Simulation summary

tetragonal ordered Al0.5Ga0.5Sb (space group No. 115)
functional: DFT-LDA
calculated band gap: 0.4 eV

cubic Cu2 Na1 (space group No. 227), Na-site Zr, 1/8 substitution
functional: r²SCAN
substitution energy: -0.3 eV

rhombohedral Al1 Zn1 (space group No. 166), neutral Zn antisite on the Al site, 50-atom cell, Zn-rich growth conditions
functional: GGA-PBE
formation energy: 0.1 eV

LaYO3 (space group R32), neutral La-on-Y antisite, 40-atom cell, from the pure elements
functional: AM05
remark: doubtful: it includes the strain energy of another functional's geometry
formation energy: 0.4 eV

monoclinic ordered WS0.5Se1.5 (space group No. 10), nanosheet, 1-layer slab
functional: PBE+D3(BJ)
hole mass (harmonic mean over directions): 0.454 m_e

rhombohedral Co2 Ni2 Pt1 (space group No. 160), (11-20) face, 3.9 Å slab
functional: GGA-PBEsol
net magnetic moment: 1.1 μB/atom

monoclinic ordered AlAs0.75Sb0.25 (space group No. 8), (010) face, 10.3 Å slab
functional: GGA-PBEsol
electron affinity: 4.6 eV

rhombohedral C2 Si1 W1 (space group No. 160), neutral C antisite on the W site, calculated in a cell of 28 atoms
functional: LAK
density of states within about 0.4 eV of the Fermi level: 0.341 states/eV per atom

Cs2SnI6 (space group Fm-3m), (111) surface, 20.0 Å film
functional: GGA-PBE
ionization energy: 5.6 eV
experiment: Cs2SnI6 (Fm-3m): ionisation energy = 5.92 eV (approximate value, X-ray photoelectron spectroscopy)

orthorhombic Ge1 Si4 Sn1 (space group No. 44), (010) face, H-capped slab of thickness 6.0 Å
functional: GGA-PBEsol
surface energy relative to the bulk and H2 molecules: 0.216 J/m²

tetragonal Ba2 Cu2 La1 O8 Ta1 (space group No. 123), Cu-site In, 1/4 substitution
functional: GGA-PBEsol
substitution energy: -1.2 eV

cubic Ag3 Au1 Mg4 (space group No. 229)
functional: rev-vdW-DF2
density of states within about 0.4 eV of the Fermi level: 0.286 states/eV per atom

orthorhombic O4 Ta1 Ti1 (space group No. 65), (010) face, 13.6 Å slab
functional: SevenNet-l3i5 (machine-learned potential)
surface energy: 0.5 J/m2

Cu3Au-type MnNi3, (111) face, 4.0 Å slab
functional: GGA-PBEsol
surface energy: 2.4 J/m2

TaMoTe3Se, sheet
functional: GGA-PBEsol
remark: doubtful
work function: 5.1 eV

hexagonal Pb2 W1 (space group No. 180), (0001) face, 12.7 Å slab
functional: r²SCAN
work function: 4.2 eV

tetragonal ordered In0.75Ga0.25Te (space group No. 121), (100) face, 12.4 Å slab
functional: GGA-PBEsol
ionization energy: 4.7 eV

monoclinic Al5 In1 N6 (space group No. 8)
functional: PBE+D3(BJ)
volume: 11 Å³/atom

zincblende GaP, (110) face, 7.7 Å slab
functional: revPBE
remark: doubtful: it includes the strain energy of another functional's geometry
surface energy: 0.7 J/m2
experiment: surface energy = 1.9 J/m² (zinc-blende, (110) face)

orthorhombic ordered Si0.5Sn0.5 (space group No. 44)
functional: PET-OMat-S (machine-learned potential)
volume: 28 Å³/atom

HfO2 (space group P42/nmc), neutral Hf interstitial, 24-atom cell, O-rich
functional: GGA-PBE
remark: doubtful: it includes the strain energy of another functional's geometry
formation energy: 16.2 eV

orthorhombic As2 Ga1 In2 P1 (space group No. 44), In-site Zn (next to 4 As), 1/10 substitution
functional: GGA-PBEsol
remark: doubtful: it includes the strain energy of another functional's geometry
substitution energy: 0.5 eV

Ti3O5 (space group Cmcm), (001) surface, 5.0 Å film
functional: r²SCAN
electron affinity: 3.7 eV

tetragonal Al1 Mn2 Zn1 (space group No. 123), (110) face, 7.7 Å slab
functional: GGA-PBEsol
remark: doubtful: it includes the strain energy of another functional's geometry
surface energy: 2.0 J/m2

Cd4Te3S (space group Pm-3m)
functional: PET-OMat-S (machine-learned potential)
volume: 27 Å³/atom

trigonal ordered HfS0.5SeTe0.5 (space group No. 156)
functional: PBE+D3(BJ)
density of states within about 0.4 eV of the Fermi level: 0.464 states/eV per atom

CuAu-I ordered In0.5Ga0.5As, neutral missing As atom, biaxially strained by +1.5% in the (001) plane, supercell of 32 atoms, pure-element chemical potentials
functional: PBE+D3(BJ)
remark: doubtful: it includes the strain energy of another functional's geometry
formation energy: 2.8 eV

wurtzite CdSe (space group No. 186), (10-10) face, 3.7 Å slab
functional: PBE+D3(BJ)
calculated band gap: 1.8 eV
experiment: bulk CdSe (P63mc): band gap = 1.74 eV (300 K)

rhombohedral ordered InP0.75As0.25 (space group No. 160), In-site Cd (site 4 of 4), 1/16 substitution
functional: r²SCAN
lattice constant a: 4.200 Å
lattice constant c: 41.43 Å
mean distance from the doped site to its 4 nearest neighbours: 2.563 Å
change in volume per atom: -0.153 %

hexagonal Al1 B1 N1 P1 (space group No. 187), biaxially strained by +1.5% in the ordered crystal's own (0001) plane
functional: PBE+D3(BJ)
lattice constant a: 3.208 Å
lattice constant c: 6.458 Å

B1 N1, N-site Se in a sheet, 1/16 substitution
functional: GGA-PBEsol
remark: doubtful
electron affinity: 2.7 eV

rhombohedral Bi2 Fe1 O6 Sc1 (space group No. 146), Fe-site Ti, 1/4 substitution
functional: GGA-PBE
net spin moment of the cell: 14 μB
largest spin moment on one atom: 3.844 μB